CaCo$_{4}$As$_{2}$ [P4$_{2}$/mnm, No. 136]
functional: HSE
remark: doubtful: the cells may be in different spin or electronic states, so their differences needn't come from the stated change
largest spin moment on one atom: 1.903 μB

InMn$_{2}$GaO$_{6}$ [R3, No. 146]
functional: r²SCAN
largest spin moment on one atom: 4.123 μB

Mg2SiO4 [Cmc21], Mo substituting for Si, 1 in 6
functional: GGA-PBEsol
remark: doubtful: two programs disagree under PBEsol
largest spin moment on one atom: 1.085 μB

VMnAl$_{2}$(110) surface [F$\bar{4}$3m, No. 216], 4.1 Å thick layer
functional: r²SCAN
remark: doubtful
largest spin moment on one atom: 3.872 μB